AuSe2 (P21/m) by Boltzmann equation in the hybrid HSE06+D3 (remark: without scattering by electrons) → max/min LTC anisotropy at 300 K (DFT-HSE06 + BTE) 2.68, κL along the lowest-κ direction at 300 K (HSE06, BTE) 1.33 W/m·K, κl,avg (HSE06, T = 300 K) 2.4 W/m·K
CaAg (Cmcm), (111) surface by r2SCAN+rVV10 → vacuum work function 3.16 eV
Y3SbSe2 (P-3m1), spin-orbit: if heavy by Eliashberg theory (on r2SCAN's linear response, with PBEsol's spin-orbit correction) → superconducting Tc within the isotropic approximation to Eliashberg theory 1.2 K, superconducting transition temperature from anisotropic Eliashberg theory in r2SCAN, including any correction for spin-orbit coupling 1.5 K, λ 0.53, logarithmic moment ω_log of the Eliashberg spectral function at the r2SCAN level, after any spin-orbit correction 12.3 meV, Sommerfeld coefficient γ (r2SCAN, SOC-corrected where applicable) 9.40 mJ/(mol K²), intrinsic London penetration depth from r²SCAN, with any correction for spin-orbit coupling 58 nm
Sm2InGe2 (P4/mbm) by r2SCAN+rVV10 → hyperbolic bandwidth 0.00 eV, chroma C* 2, CIELAB L* 78, redness (a*) 2, b* value 1, minimum plasma frequency over polarization directions 3.19 eV
ZrIn (P4/mmm) by r2SCAN with the coupling to phonons → Sommerfeld coefficient γ (r2SCAN, SOC-corrected where applicable) 3.61 mJ/(mol K²)
NiPtGe2 (P21/m), (001) surface, no spin by r2SCAN meta-GGA → vacuum work function 4.58 eV
IrCu3 (R-3m) by r2SCAN meta-GGA → theoretical Eg 0.00 eV
perovskite dysprosium orthoferrite by r2SCAN+U (remark: 4f moments left out) → magnetic moment 0.00 μB per atom
CuIn2Se4 (Fd-3m) by r2SCAN+rVV10 → minimum plasma frequency over polarization directions 2.23 eV, ωp,mid/ωp,max (principal values) 1, flat-surface solar absorptance 68 %, visible light transmittance of a film 10 nm thick 77 %, −Re(ε)/Im(ε) at a wavelength of 633 nm 0.00, R(633 nm) 16 %
HgCd3Te4 (I-42m), temperature: 300, mass of: Hg, mass: 65.4 by Boltzmann equation in r2SCAN+rVV10, with Hg's mass set to 65.4 → share of κ_lat due to interband phonon tunnelling at 300 K (r2SCAN, Boltzmann equation, mass substitution on one element) 6.64 %, four-phonon contribution to the total scattering rate of heat-carrying phonons at 300 K with one element's mass modified (BTE, r2SCAN) 40.3 %, phonon MFP at 50% κL accumulation at 300 K from the r2SCAN BTE with the atomic mass of one element modified 47.0 nm, κph,a (300 K, r2SCAN BTE, modified mass for one atomic species) 2.20 W/m·K, b-axis lattice thermal conductivity at 300 K (BTE, r2SCAN) with the atomic mass of one element changed 2.20 W/m·K, κL along c at 300 K (r2SCAN BTE, mass of one atomic species changed) 2.30 W/m·K
Ruddlesden–Popper Sr3Ti2O7 (I4/mmm) by r2SCAN, of the electrons alone, at long wavelengths → birefringence magnitude 0.044, optical refractive index 2.214
Ga2Si2O7 (P-1) by HSE06 hybrid DFT → high-frequency dielectric constant 2.92, lowest optical phonon frequency ω_opt(Γ) 142 cm-1, highest zone-centre vibrational frequency including the LO shift 1234 cm-1
BaLa2PtO5 (P4/mbm) by DD-RSH-CAM with spin-orbit coupling → theoretical Eg 4.38 eV
Sc2MnH6 (Fm-3m) by r2SCAN meta-GGA (remark: without scattering by electrons or spins; metallic, and in good metals electrons carry most of the heat; the lattice part leaves out scattering by electrons, so may be too high) → r2SCAN-BTE κl ∥ a at 300 K 22.84 W/m·K, phonon thermal conductivity along b at 300 K from r²SCAN Boltzmann transport calculations 22.84 W/m·K, r2SCAN BTE lattice thermal conductivity along c at 300 K 22.84 W/m·K, average LTC at 300 K excluding isotope scattering, from r2SCAN Boltzmann transport calculations 22.84 W/m·K, lattice thermal conductivity along the most conductive direction at 300 K (BTE, r2SCAN) 22.84 W/m·K
SrSeO3 (Pnma) by HSE06+D3 → magnetic moment 0.00 μB per atom
Sc2HfN3 (P-3m1) by the Boltzmann equation for a metal (r2SCAN, scaled by Ziman's formula, with PBEsol's spin-orbit correction) → phonon contribution to the electrical resistivity at 77 K (Ziman formula) 0.76 uOhm cm
CrTiO4 (I41/amd) by r2SCAN+U → theoretical minimum direct energy gap 1.28 eV
Ba3ZrF10 (Cmcm) by r2SCAN meta-GGA → enthalpy of formation -4.21 eV atom⁻¹
Mg4MnTe4Se (I-4) by HSE06 hybrid DFT → theoretical minimum direct energy gap 3.20 eV
AgCuHgGeTe4 (I-4) by r2SCAN meta-GGA → enthalpy of formation -0.14 eV atom⁻¹
LiBa2AlGe2 (Ibam) by r2SCAN+rVV10 → shear modulus of elasticity 24 GPa, Young's modulus (Y) 59 GPa
MgAl2SiN4 (Pmn21) by DD-RSH-CAM → theoretical Eg 6.58 eV
Co2VAl (Fm-3m) by r2SCAN meta-GGA → ωp,mid/ωp,max (principal values) 1, flat-surface solar absorptance 45 %, visible light transmittance of a film 10 nm thick 6 %, −Re(ε)/Im(ε) at a wavelength of 532 nm 0.00, R(532 nm) 68 %, polarization contrast in reflectance at 532 nm 0 points
HfGeSe3 (Pnma) by HSE06 hybrid DFT → theoretical Eg 1.31 eV
Sr2MnSbO6 (I4/m) by r2SCAN meta-GGA → enthalpy of formation -2.48 eV atom⁻¹
Ba2Al6O11 (Pnnm) by PBE0, of the electrons alone, at long wavelengths → birefringence magnitude 0.019, optical refractive index 1.712
Zr2Co2Ga (Immm) by r2SCAN meta-GGA → proportion of the positive part of the thermal expansion coefficient α at 300 K cancelled by phonons with Grüneisen parameter γ < 0, from the r2SCAN functional 0.00 %, αV/3 at 300 K (r2SCAN, full QHA) 9.8 ppm/K
Sr4LaO(BO3)3 (Cm) by r2SCAN meta-GGA → bulk modulus B0 92 GPa
Y5Si3 (P63/mcm) by r2SCAN meta-GGA → electron–phonon coupling constant times mean square phonon energy (r2SCAN, including any spin–orbit correction) 106 meV², ω_log 13.3 meV
Pr2CuFeO6 (P21/c), gap: HSE06, wavelength: 589, thickness: 30 by r2SCAN+U with independent particles and HSE06's gap, where absorption reaches 1 per μm (remark: by direct transitions alone, 0.43 eV above the indirect gap) → threshold energy hν for an absorption coefficient of 1 per micron 1.87 eV
Cu2BeGeTe4 (I-4) by r2SCAN+rVV10 → mean atomic volume 25.2 Å3/atom
WO3 (P21/c) by DD-RSH-CAM with spin-orbit coupling → theoretical Eg 3.94 eV; vs experiment: WO3 (phase not stated): band gap = 2.8 eV (indirect, approximate)